Simulation summary

ordered Sn<sub>0.5</sub>Ge<sub>0.5</sub>O<sub>2</sub> (space group P2/c, #13), +2% equibiaxial strain in (001) by WC -> total energy per atom referenced to zero strain 8.625 meV per atom, mean in-plane stress (negative in compression) 6.076 GPa
CrLiAsO<sub>4</sub> (space group Pnma, #62) by PBE+U -> mean atomic volume 11.6 Å^3/atom
NiPtCo<sub>6</sub> (space group P-6m2, #187) by LAK -> net magnetic moment μ 1.51 μ_B/atom
fcc Fe (space group Fm-3m) by PBE (remark: not the ground state) -> DOS within ~0.2 eV of E<sub>F</sub> 1.479 states/eV per atom, Fermi-surface average of v<sub>F</sub> 3.750 10⁵ m/s, spin polarization ratio near the Fermi energy 15.54 %, shear modulus (VRH average) 138.7 GPa, Hill-averaged Young's modulus 340.9 GPa, single-crystal elastic constant C11 333.7 GPa [experiment: Young's modulus = 120 GPa (austenite (fcc), 1185 K, dynamic technique), C11 = 154 GPa (fcc, 1428 K); Fe (Im-3m): shear modulus = 81.6 GPa (293 K)]
ordered Sn<sub>0.125</sub>Si<sub>0.875</sub>C (space group Pm, #6), sheared by +2.25% between the [010] and [001] axes by r2SCAN -> ε<sub>s</sub> 10.4
MnCdK<sub>2</sub>F<sub>6</sub> (space group P4/mmm, #123) by PBE+U -> formation energy from the elements -2.86 eV per atom
ScSbSe<sub>3</sub> (space group R3m, #160) by PBEsol -> hole effective mass (harmonic mean over directions) 0.408 mₑ
TaHfLaO<sub>6</sub> (space group P312, #149) by PBEsol -> m<sub>e</sub>* 1.64 mₑ
NiCoFeRe (space group Pmmm, #47) by SevenNet-0 (machine-learned potential) (remark: not the ground state) -> mean atomic volume 11.7 Å^3/atom
MgSn<sub>2</sub>Se<sub>3</sub> (space group P4/nmm, #129) by PBEsol (remark: doubtful: the gap is so narrow that the bands may be crossed or inverted) -> calculated minimum direct energy gap 0.513 eV
Al<sub>2</sub>Cu<sub>3</sub>Co<sub>2</sub> (space group R3m, #160), -1% equibiaxial strain in (0001) by PBEsol -> net magnetic moment μ 0.37 μ_B/atom
Pb<sub>2</sub>SiC<sub>2</sub> (space group R3m, #160) by PET-MAD-S 1.6 (machine-learned potential) (remark: doubtful: it relaxed to a cell whose proportions differ from the given one's by over 8%) -> formation energy from the elements 1.37 eV per atom
Pt<sub>6</sub>CoMn (space group P4mm, #99) by SevenNet-l3i5 (machine-learned potential) -> formation energy from the elements -0.22 eV per atom
NbTaLi<sub>2</sub>O<sub>6</sub> (space group R-3, #148), uniaxially strained by +3% along [11-20] by HSE06@PBE -> calculated minimum direct energy gap 4.720 eV
SnHfS<sub>4</sub> (space group I-4, #82) by MACE-MPA-0 (machine-learned potential) -> shear modulus (VRH average) 4.70 GPa, Hill-averaged Young's modulus 11.14 GPa, single-crystal elastic constant C11 13.77 GPa, single-crystal elastic constant C12 -3.72 GPa, single-crystal elastic constant C13 6.40 GPa, single-crystal elastic constant C33 17.03 GPa
ordered Hf<sub>0.5</sub>Ti<sub>0.5</sub>C (space group P4/mmm, #123) by PBEsol -> bulk modulus B 255 GPa